DFT results

A (010) slab of ordered In₀.₅Ga₁.₅NSb (Cm, monoclinic) (3.8 Å film) was studied in PBEsol, where its ionization potential equals 5.12 eV.

Within HSE06, a (010) slab of Hg1 I2 Pb2 S2 (C2/m, monoclinic) (4.4 Å film) is found to have an ionization potential of 6.36 eV.

A (001) slab of ordered Rb₀.₅Li₀.₅Br (Immm, orthorhombic) (7.7 Å film) was studied in HSE06, where its ionization potential equals 6.93 eV.

Within HSE06, a (110) slab of K3 Nb1 Se2 Te2 (Fmm2, orthorhombic) (12.1 Å film) is found to have an ionization potential of 5.62 eV.

A (010) slab of Mn1 P2 Rb2 S6 (P2₁/c, monoclinic) (18.3 Å film) was studied in r2SCAN, where its ionization potential equals 4.43 eV.

A (100) slab of Bi1 K1 O2 (C2/c, monoclinic) (9.6 Å film) was studied in HSE06, where its ionization potential equals 5.85 eV.

Within optB86b-vdW, a two-dimensional crystal of Se4 Sn1 Zr1 (P2₁/m, monoclinic) (1 layer) is found to have an ionization potential of 5.99 eV.

Within PBEsol, a (101) slab of Cl1 Li1 (P4₂/mnm, tetragonal) (10.1 Å film) is found to have an ionization potential of 7.38 eV.

A two-dimensional crystal of Sc2 Se3 (R3̄m, rhombohedral) (3 layers) was studied in r2SCAN+D3(BJ), where its ionization potential equals 6.58 eV.

A sheet of HfTiPt2Se8 was studied in r2SCAN, where its ionization potential equals 5.72 eV.

Within PBEsol, the (11-20) surface of CsAcS2 (R3m) (8.8 Å film) is found to have an ionization potential of 4.08 eV.

A (001) slab of Ca1 F6 Mn1 (Fm3̄m, cubic) (12.1 Å film) was studied in PBEsol+U, where its ionization potential equals 8.48 eV.